{"compound": "a-Ga-Zn-O (cation ratio Ga:Zn = 5:1)", "system": "O atom (bonded to 2 Ga and 1 Zn; 3.75 Å from the defect) at an O vacancy holding one H (charge +1; as H on metal; the missing O was bonded to 3 Ga; nearest metals Ga at 1.7 Å, Ga at 1.8 Å, Ga at 2.2 Å, Ga at 3.5 Å and Ga at 3.5 Å)", "method": "HSE06 on r2SCAN geometries", "remark": "such values missed their lab check; a learned potential made the glass", "C_Q(¹⁷O) [MHz]": 5.39}
{"compound": "amorphous InGaZnO₄", "system": "O atom (bonded to 1 In and 3 Zn; 3.54 Å from the defect) at an O vacancy (charge +2; the missing O was bonded to 2 Ga and 1 Zn; nearest metals Zn at 1.8 Å, Ga at 2.2 Å, Ga at 2.3 Å, Zn at 2.9 Å and Zn at 3.4 Å)", "method": "HSE06 on r2SCAN geometries", "remark": "such values missed their lab check; a learned potential made the glass", "C_Q(¹⁷O) [MHz]": 3.43}